Simulation summary

Task: estimate the TPSS result for NiZrHfP (space group Pm) (remark: doubtful: it includes the strain energy of another functional's geometry).
Answer: formation energy -1.02 eV atom⁻¹

Task: estimate the PBEsol result for Zn₃CdSSe₃ (space group R3m).
Answer: formation energy -0.65 eV atom⁻¹

Q: What does r2SCAN give for WGePt (space group Amm2)?
A: The formation energy is 0.11 eV atom⁻¹.

Task: estimate the PBEsol result for Ti₂AlTlS₆ (space group Pmm2).
Answer: formation energy -0.89 eV atom⁻¹

Task: estimate the SevenNet-0 (machine-learned potential) result for Sn₃PdAu₂ (space group R3̄c).
Answer: formation energy -0.30 eV atom⁻¹

Q: What does AM05 give for Pt₄GeSi (space group Pmn2₁) (remark: doubtful: it includes the strain energy of another functional's geometry)?
A: The formation energy is -0.52 eV atom⁻¹.

Q: What does PBE give for Ti₃TaSe₈ (space group P3̄m1) (remark: doubtful: it includes the strain energy of another functional's geometry)?
A: The formation energy is -1.02 eV atom⁻¹.

Q: What does LDA give for NbP (space group P6̄m2) (remark: doubtful: it includes the strain energy of another functional's geometry)?
A: The formation energy is -1.09 eV atom⁻¹.

Task: estimate the MACE-MPA-0+D3(BJ) (machine-learned potential) result for Zn₂Hg₃Mg₃S₈ (space group C2/m).
Answer: formation energy -0.79 eV atom⁻¹

Task: estimate the PBE result for InNbO3 (space group R32).
Answer: formation energy -1.94 eV atom⁻¹

Task: estimate the PBE+D3(BJ) result for AlBNAs (space group P6̄m2).
Answer: formation energy -0.17 eV atom⁻¹

Task: estimate the PET-MAD-S 1.6 (machine-learned potential) result for CaSbBr (space group Fmmm).
Answer: formation energy -1.31 eV atom⁻¹

Q: What does PBE give for Ag2ZnSnH8 (space group P3m1)?
A: The formation energy is 0.46 eV atom⁻¹.

Q: What does PBE+U give for Cd₃Ni₉O₁₆ (space group C2)?
A: The formation energy is -1.07 eV atom⁻¹.

Task: estimate the MACE-MPA-0+D3(BJ) (machine-learned potential) result for ZrTiBa₂O₆ (space group Fm3̄m).
Answer: formation energy -3.39 eV atom⁻¹

Task: estimate the PBEsol result for Ru₃CoHf₂Si₄ (space group C222).
Answer: formation energy -0.74 eV atom⁻¹

Q: What does PBE give for wurtzite BeSe?
A: The formation energy is -0.79 eV atom⁻¹.

Q: What does AM05 give for NbNaO₃ (space group Amm2) (remark: doubtful: it includes the strain energy of another functional's geometry)?
A: The formation energy is -2.46 eV atom⁻¹.
As measured, NbNaO3 (Pbcm) has a formation enthalpy of -1315.9 kJ/mol (298 K).

Q: What does PBE give for MnP-type CoAs?
A: The formation energy is -0.29 eV atom⁻¹.
In the lab, it shows a formation enthalpy of -56.9 kJ/mol.

Task: estimate the PBE+D3(BJ) result for SnS₂ (space group Fd3̄m).
Answer: formation energy -0.53 eV atom⁻¹
As measured, SnS2 (P-3m1) has a formation enthalpy of -167 kJ/mol (298 K).

Q: What does LDA give for Ni₂PdPtSi₄ (space group Pm)?
A: The formation energy is -0.63 eV atom⁻¹.

Task: estimate the SevenNet-0 (machine-learned potential) result for Nb₂TaC₃ (space group C2/m) (C2/m configuration, 44% heteroatomic pairs).
Answer: formation energy -0.47 eV atom⁻¹

Task: estimate the PBE result for Tl₃Ni₆Dy₂ (space group R3̄c).
Answer: formation energy -0.06 eV atom⁻¹

Q: What does PBE give for Ru4CoSiP2 (space group Pbam)?
A: The formation energy is -0.36 eV atom⁻¹.